Q: What does DFT (PBE) give for trigonal ordered PbSe<sub>0.5</sub>Te<sub>0.5</sub> (space group No. 156)?
A: The mass per unit volume is 6.276 g/cm³, the mean nearest-neighbour distance is 3.027 Å, the unit cell dimension a is 5.375 Å, the length of lattice vector c is 6.568 Å and the average Pb-site bond length (4 nearest neighbors) is 3.098 Å.

Q: What does PBE+D3(BJ) give for NbWS4 (space group P-6m2)?
A: The mass per unit volume is 6.229 g/cm³, the mean nearest-neighbour distance is 2.435 Å, the unit cell dimension a is 3.225 Å, the length of lattice vector c is 11.99 Å and the average W-site bond length (6 nearest neighbors) is 2.421 Å.

Task: estimate the DFT (PBEsol) result for cubic AgCu<sub>2</sub>In intermetallic (space group No. 216).
Answer: mass per unit volume 9.579 g/cm³, mean nearest-neighbour distance 2.700 Å, unit cell dimension a 6.236 Å and average In-site bond length (8 nearest neighbors) 2.700 Å

Q: What does DFT (PBEsol) give for trigonal ordered Mg<sub>0.75</sub>Zn<sub>0.25</sub>S<sub>0.5</sub>Se<sub>0.5</sub> (space group No. 156)?
A: The mass per unit volume is 3.200 g/cm³, the mean nearest-neighbour distance is 2.451 Å, the unit cell dimension a is 4.039 Å, the length of lattice vector c is 13.23 Å and the average Mg-site bond length (4 nearest neighbors) is 2.496 Å.